DFT results

RbSb in Cmmm, no. 65; r2SCAN+rVV10; net moment 0.0 μB/atom
Bi2MnSc in P-6m2, no. 187; r²SCAN (remark: the magnetic order is undecided); net moment 1.0 μB/atom
F4MnPd in Pmmm, no. 47; r2SCAN+U; energy of formation -2.2 eV/atom
CsGa27Ge25Te26 in P3; r2SCAN+rVV10; density 4.77 g/cm³; energy above competing phases 22 meV/atom; cohesive energy 3.43 eV/atom
NbS4Tl3 in I-43m, no. 217; r2SCAN+rVV10; bulk modulus 28 GPa
CaGePt in Pnma, no. 62; PBE; energy of formation -0.9 eV/atom
Hf2ReIr in Fm-3m; r²SCAN; density 17.67 g/cm³; energy above competing phases -73 meV/atom; cohesive energy 7.65 eV/atom; states at Fermi level 0.14 per eV per atom
LiBe2 in Fd-3m; r²SCAN; volume 10 Å³/atom
Rb2ThF6 in P-62m; r2SCAN+rVV10; net moment 0.0 μB/atom
CoLiO7P2 in C2, no. 5; r2SCAN+U; largest atomic moment 3.07 μB; magnetisation 0.00 T; lead of parallel spins over the best other order -27 meV per magnetic atom
AgSi3Sr2 in Fmmm, no. 69; r²SCAN; net moment 0.0 μB/atom
NiOBr in Pmmn; r2SCAN+rVV10; energy of formation -0.8 eV/atom